Calculated properties

Formula; Case; Method; Remark; 0 K thermochemical limit for the reaction [eV]
e + SbH₂(NiPr₂) → H + SbH(NiPr₂)+ + 2e (dissociative ionization, gas phase); -; PBE0-D3(BJ)//ωB97X-D3(BJ); not checked against measurements; 8.96
electron-induced heterolysis Mn(CF₃)(CO)₅ → Mn(CO)₅⁺ + CF₃⁻ in the gas phase; -; B2GP-PLYP-D3(BJ)//ωB97X-D3(BJ); not checked against measurements; 8.77
gas-phase ion-pair formation e⁻ + Ni(CO)2(NCMe) → Ni(CO)(NCMe)⁻ (rearranged) + CO⁺ + e⁻; NCMe: acetonitrile; B2GP-PLYP-D3(BJ)//ωB97X-D3(BJ); "not checked against measurements; the double hybrid and the other functionals disagree; spin-contaminated"; 16.73
gas-phase dissociative electron attachment e⁻ + Y(NEtMe)2(OH) → Y(NEtMe)2⁻ + OH; -; r²SCAN-D4//ωB97X-D3(BJ); not checked against measurements; 4.69
gas-phase dissociative ionization e⁻ + ScH(NMe2)2 → ScH(NMe2) + NMe2⁺ (rearranged) + 2 e⁻; -; r²SCAN-D4//ωB97X-D3(BJ); not checked against measurements; 9.67
gas-phase dissociative ionization e⁻ + Co(CO)2(NO)(thf) → Co(CO)2(thf)⁺ + NO + 2 e⁻; thf: tetrahydrofuran; B2GP-PLYP-D3(BJ)//ωB97X-D3(BJ); not checked against measurements; 7.19
the gas-phase dissociative ionization e⁻ + SeH(NMe2) → SeH + NMe2⁺ (rearranged) + 2 e⁻; -; CCSD(T)//ωB97X-D3(BJ); not checked against measurements; 7.79
gas-phase dissociative electron attachment e⁻ + In(OH)(Me-amd)2 → In(OH)(Me-amd) + Me-amd⁻; Me-amd: N,N'-dimethylacetamidinato; ωB97M-V//ωB97X-D3(BJ); not checked against measurements; 1.62